Simulation summary

rhombohedral InSbTe2 (R-3m), Bi replacing Te (BiTe), x_Bi = 7.14% / hybrid DFT (HSE06) / calculated E_gap (HOMO-LUMO): 0.000 eV
(101)-oriented tetragonal BaBe2N2 surface (I4/mcm), 7.0-Å-thick slab / DFT (r2SCAN) / ionization energy: 3.24 eV
(001)-oriented orthorhombic AgCu surface (Cmmm), 12.4-Å-thick slab / DFT (r2SCAN) / surface energy σ: 1.32 J/m²
(110)-oriented cubic AgBiMg surface (F-43m), 21.1-Å-thick slab / DFT (PBEsol) / surface energy σ: 0.62 J/m²
Mg3IrCu (Cmcm) / PET-OMAD-S (machine-learned potential) / formation energy per atom: -0.17 eV per atom
CdZn5S5Se (Cm), neutral S interstitial, 36-atom cell / DFT (PBEsol) (remark: doubtful: it relaxed to a cell whose proportions differ from the given one's by over 8%) / calculated maximum gap around the Fermi energy: 1.357 eV / calculated E_gap (HOMO-LUMO): 1.357 eV
(10-10)-oriented rhombohedral RuTi4 surface (R-3m), 8.9-Å-thick slab / r2SCAN+D3(BJ) / work function φ: 3.44 eV
tetragonal Cu9Ga2Zn (P4/mmm) / DFT (r2SCAN) / cell parameter a: 3.633 angstrom / lattice parameter c: 10.97 angstrom